Simulation summary

hybrid DFT (HSE06) run on tetragonal VIr₄Ni₃ in I4/mmm, #139 finished: bulk modulus = 309 GPa
DFT (PBEsol) run on TiS in P63/mmc finished: Debye temperature from elastic constants = 645.9 K
DFT (LDA) run on rhombohedral ZrTe₂ in R-3m, #166 finished: atomic volume = 29.1 Å3/atom
SevenNet-0 (machine-learned potential) run on hexagonal Cs₂NaP in P6₃/mmc, #194 finished: bulk modulus = 17 GPa
DFT (PBEsol) run on rhombohedral Zn₂GeO₄ in R-3, #148, [0001] axis strained uniaxially by -2% finished: strain energy = 2.732 meV atom⁻¹, uniaxial stress (tension positive) = -3.273 GPa
PET-OMat-S (machine-learned potential) run on monoclinic Cu₂ZrTe₃ in P2₁/m, #11 (remark: doubtful: it includes the strain energy of another functional's geometry) finished: E_form = -0.51 eV/atom
DFT (r2SCAN) run on BaSrO2 in P-3m1 finished: atomic volume = 18.7 Å3/atom
SevenNet-l3i5 (machine-learned potential) run on PdAuGa2 in P4/mmm (remark: doubtful: it relaxed to a cell whose proportions differ from the given one's by over 8%) finished: atomic volume = 16.4 Å3/atom
hybrid DFT (HSE06) run on rhombohedral GaAl₄PAs₄ in R3m, #160, sheared by +1.12% between the [1-100] and [11-20] axes finished: calculated minimum direct band gap = 2.261 eV
evGW0@r2SCAN run on lakargiite (CaZrO₃), at a pressure of 12 GPa finished: calculated bandgap = 6.23 eV
HSE06+D3 run on monoclinic C₇H₆N₂ in P2₁, #4, at a pressure of 2 GPa finished: longest N bond length in the first coordination shell = 1.343 Å, volumetric change = -11.12 %
HSE06+BSE run on monoclinic Ba₂Mg₄Si₃GeO₁₄ in Pm, #6 finished: binding energy of the first direct exciton = 1.384 eV, E_opt (first bright exciton) = 4.880 eV, BSE refractive index at 589 nm = 1.696
N12 run on tetragonal Hf₃V₂C₃N₂ in I4/mmm, #139, using the Hf₃Nb₂C₃N₂ cell parameters finished: mean density of states in a window of roughly ±0.2 eV centred on E_F = 0.540 states/eV per atom
DFT (r2SCAN) run on TiSn₃Se₈, sheet finished: ionization potential = 6.06 eV
mTASK run on trigonal MoSn₃Te₈ in P3m1, #156 (remark: doubtful) finished: magnetic moment per atom = 0.19 μB per atom
HSE06+D3 run on monoclinic In₂Ga₄Te₅Se in Cm, #8, -3% (010) biaxial strain finished: calculated minimum direct band gap = 1.418 eV, strain energy = 8.935 meV atom⁻¹, average in-plane normal stress (+ tensile, − compressive) = -0.574 GPa
HSE12s run on tetragonal Hf₅Sb₄ in I4/m, #87, using the Hf₅Bi₄ cell parameters finished: mean density of states in a window of roughly ±0.2 eV centred on E_F = 0.759 states/eV per atom
DFT (r2SCAN) run on orthorhombic Ba₂HfSTe₂Se in Immm, #71 finished: calculated bandgap = 0.56 eV
TASK run on monoclinic InSb₃S₂Te₄ in Pm, #6, +2% (001) biaxial strain finished: calculated bandgap = 0.66 eV
TM run on tetragonal Mg₃HgN₂O in P4/mmm, #123 finished: atomic volume = 11.8 Å3/atom
AM05 run on PdNi2Cd in P4/mmm finished: magnetic moment per atom = 0.25 μB per atom
PET-OMat-S (machine-learned potential) run on cubic MgRhNiIn in F-43m, #216 finished: atomic volume = 15.5 Å3/atom
rev-vdW-DF2 run on hexagonal WNb₂S₆ in P-6m2, #187 finished: atomic volume = 19.2 Å3/atom
HISS+SOC run on orthorhombic Ti₅Al₃ in Cmmm, #65 finished: calculated bandgap = 0.00 eV